DFT results

crystal & space group & case & functional & remark & energy of formation [eV per atom] & experimental value \\
\hline
ZrRhAu & I4mm & - & r2SCAN+SOC & doubtful: it includes the strain energy of another functional's geometry & -0.74 & - \\
Al$_3$Co$_4$Fe & P4/mmm & - & DFT-r2SCAN & - & -0.46 & - \\
Sr2NH & R-3m & - & PET-MAD-S 1.6+D3(BJ) (machine-learned potential) & - & -0.83 & - \\
Ta$_6$V$_7$ & R$\bar{3}$m & - & DFT-HSE06 & doubtful: it includes the strain energy of another functional's geometry & -0.14 & - \\
Ca$_4$Mg & P$\bar{4}$2$_1$c & - & DFT (LDA) & doubtful: it includes the strain energy of another functional's geometry & 0.07 & - \\
Sr3Zr2PbO9 & P-3m1 & - & DFT-r2SCAN & - & -3.02 & - \\
RbScO2 & I-42d & - & SCAN+rVV10 & doubtful: it includes the strain energy of another functional's geometry & -2.99 & - \\
HfScTe$_4$ & P2/m & 2D sheet, 1-layer slab & r2SCAN+D3(BJ) & - & -0.95 & - \\
SrAg3Al2 & P6/mmm & - & DFT-PBEsol & - & -0.26 & - \\
Ni$_2$SSe$_3$ & C2/m & - & MACE-MPA-0 (machine-learned potential) & doubtful: it includes the strain energy of another functional's geometry & -0.24 & - \\
AsB$_2$Ge$_2$PSi$_2$ & P$\bar{4}$ & - & WC & doubtful: it includes the strain energy of another functional's geometry & -0.03 & - \\
sodium tetrahydroaluminate & I4$_1$/a & - & DFT (LDA) & doubtful: it includes the strain energy of another functional's geometry & -0.23 & formation enthalpy = -115.5 kJ/mol (298 K) \\
C$_3$N$_4$Nb$_4$W$_3$ & P3m1 & - & OFR2 & doubtful: it includes the strain energy of another functional's geometry & -0.79 & - \\
K$_2$Na$_2$O$_4$Th & C2/m & - & DFT-PBEsol & - & -2.16 & - \\
Co3CuAl & P2/m & - & vdW-DF & doubtful: it includes the strain energy of another functional's geometry & 0.08 & - \\
Ag$_2$BaZn$_2$ & I4/mmm & - & r2SCAN+SOC & - & -0.20 & - \\